Simulation summary

hexagonal WRh$_{3}$ in P6$_{3}$/mmc was studied in LDA, where its density of states within about 0.2 eV of the Fermi energy equals 0.726 states/eV per atom.

hexagonal BaCdOSe in P6$_{3}$mc (+1.5% (0001) biaxial strain) was studied in SevenNet-0 (machine-learned potential), where its cell volume per atom equals 27 A^3/atom.

In4Al2PBi5 in P3m1 was studied in PET-OMAD-S (machine-learned potential), where its cell volume per atom equals 34 A^3/atom.

monoclinic CoInO$_{4}$ in P2$_{1}$/c was studied in r2SCAN, where its heat of formation equals -1.1 eV atom⁻¹.

tetragonal Al$_{3}$AsSb$_{2}$ in I$\bar{4}$m2 was studied in PET-OMat-S+D3(BJ) (machine-learned potential), where its Hill shear modulus equals 31.94 GPa, its Hill-averaged Young's modulus equals 81.41 GPa, its stiffness matrix element C11 equals 109.8 GPa, its stiffness matrix element C12 equals 25.78 GPa, its stiffness matrix element C13 equals 45.47 GPa and its stiffness matrix element C33 equals 88.32 GPa.

MnNiO2 in Cmmm (at 12 GPa) was studied in PBEsol, where its density of states within about 0.2 eV of the Fermi energy equals 0.670 states/eV per atom, its spin polarization ratio near the Fermi energy equals 12.73 % and its highest spin moment of any atom equals 3.686 μ_B.

rhombohedral SnSiSe$_{3}$ in R$\bar{3}$ was studied in LDA, where its stiffness matrix element C44 equals 24.94 GPa, its maximum zone-centre phonon frequency ω$_{max}$ of the modelled cell equals 366.2 cm^-1, its Poisson's ratio from the Hill-averaged bulk and shear moduli equals 0.303, its longitudinal sound velocity v$_{l}$ (polycrystalline) equals 3.606 km s⁻¹, its transverse sound velocity v$_{t}$ of the polycrystalline aggregate equals 1.916 km s⁻¹ and its θ$_{D}$ from the mean sound velocity equals 221.6 K.

Within PBEsol, cubic Li$_{2}$PdSb in F$\bar{4}$3m is found to have a cell volume per atom of 16 A^3/atom.